Calculated properties

HfTiCoCu (F-43m)
functional: r2SCAN meta-GGA
unscreened Drude plasma frequency ħω_p: 4.02 eV
lowest plasmon energy ħω_pl: 14.69 eV
solar absorptance of an opaque sample: 45 %
T_vis of a 10 nm film: 36 %
average imaginary part of the interband relative permittivity (800–2500 nm): 39

Ca3Ni2Rh2As4 (P-3m1)
functional: r2SCAN meta-GGA
unscreened Drude plasma frequency ħω_p: 4.24 eV
smallest eigenvalue of the unscreened plasma frequency tensor: 1.17 eV
lowest plasmon energy ħω_pl: 15.47 eV
solar absorptance of an opaque sample: 48 %
T_vis of a 10 nm film: 35 %
spectral width of the hyperbolic regime: 0.00 eV

Dy2Al (Pnma)
functional: r2SCAN meta-GGA
unscreened Drude plasma frequency ħω_p: 2.47 eV
smallest eigenvalue of the unscreened plasma frequency tensor: 2.16 eV
lowest plasmon energy ħω_pl: 13.08 eV
solar absorptance of an opaque sample: 44 %
T_vis of a 10 nm film: 25 %
spectral width of the hyperbolic regime: 0.00 eV

Y2NiRh3Ga4 (P-4m2)
functional: r2SCAN meta-GGA
unscreened Drude plasma frequency ħω_p: 4.49 eV
smallest eigenvalue of the unscreened plasma frequency tensor: 3.72 eV
lowest plasmon energy ħω_pl: 14.13 eV
−ε_1/ε_2 at 633 nm: 0.33
solar absorptance of an opaque sample: 36 %
T_vis of a 10 nm film: 29 %

La2Ni4CuGe3 (P-4m2)
functional: r2SCAN meta-GGA
unscreened Drude plasma frequency ħω_p: 3.89 eV
smallest eigenvalue of the unscreened plasma frequency tensor: 2.98 eV
lowest plasmon energy ħω_pl: 14.47 eV
−ε_1/ε_2 at 633 nm: 0.19
solar absorptance of an opaque sample: 43 %
T_vis of a 10 nm film: 32 %

V12RuSi3 (Pmmm)
functional: r2SCAN meta-GGA
unscreened Drude plasma frequency ħω_p: 2.21 eV
lowest plasmon energy ħω_pl: 21.38 eV
−ε_1/ε_2 at 633 nm: 0.21
solar absorptance of an opaque sample: 34 %
T_vis of a 10 nm film: 15 %
spectral width of the hyperbolic regime: 0.00 eV

NiCuSn (P42/mmc)
functional: r2SCAN meta-GGA
unscreened Drude plasma frequency ħω_p: 6.06 eV
smallest eigenvalue of the unscreened plasma frequency tensor: 5.05 eV
lowest plasmon energy ħω_pl: 14.04 eV
solar absorptance of an opaque sample: 39 %
T_vis of a 10 nm film: 31 %
spectral width of the hyperbolic regime: 0.00 eV

YAgZn (C2/m)
functional: r2SCAN meta-GGA
unscreened Drude plasma frequency ħω_p: 4.10 eV
smallest eigenvalue of the unscreened plasma frequency tensor: 3.58 eV
lowest plasmon energy ħω_pl: 11.98 eV
−ε_1/ε_2 at 633 nm: 0.87
solar absorptance of an opaque sample: 34 %
T_vis of a 10 nm film: 40 %

HoCo2Si2 (I4/mmm)
functional: r2SCAN meta-GGA
unscreened Drude plasma frequency ħω_p: 4.10 eV
smallest eigenvalue of the unscreened plasma frequency tensor: 3.48 eV
lowest plasmon energy ħω_pl: 17.62 eV
−ε_1/ε_2 at 633 nm: 0.20
solar absorptance of an opaque sample: 45 %
T_vis of a 10 nm film: 39 %

Mg3Pd2PtIn3 (P-62m)
functional: r2SCAN meta-GGA
unscreened Drude plasma frequency ħω_p: 5.10 eV
smallest eigenvalue of the unscreened plasma frequency tensor: 5.00 eV
lowest plasmon energy ħω_pl: 11.36 eV
−ε_1/ε_2 at 633 nm: 0.78
solar absorptance of an opaque sample: 31 %
T_vis of a 10 nm film: 28 %

Sr2PdGe2 (C2/m)
functional: r2SCAN meta-GGA
unscreened Drude plasma frequency ħω_p: 2.71 eV
smallest eigenvalue of the unscreened plasma frequency tensor: 1.16 eV
lowest plasmon energy ħω_pl: 12.36 eV
solar absorptance of an opaque sample: 53 %
T_vis of a 10 nm film: 36 %
spectral width of the hyperbolic regime: 0.42 eV

barium iridate (P63mc)
functional: r2SCAN meta-GGA
unscreened Drude plasma frequency ħω_p: 2.75 eV
smallest eigenvalue of the unscreened plasma frequency tensor: 0.82 eV
lowest plasmon energy ħω_pl: 1.89 eV
threshold photon energy ħω_ib for interband absorption: 3.57 eV
width of the transparent window on the high-energy side of the plasmon: 1.68 eV
solar absorptance of an opaque sample: 73 %